First-principles data

Calculations on MoAgCl6 (space group R-3) (+2% uniaxial strain along [1-100]) with PBEsol yield a density of states within about 0.2 eV of the Fermi level of 0.566 states/eV per atom, a spin polarisation near the Fermi level of 97.17 %, a largest spin moment on one atom of 0.742 μB, an energy relative to the unstrained cell of 0.789 meV/atom and a uniaxial stress, positive in tension of 0.516 GPa.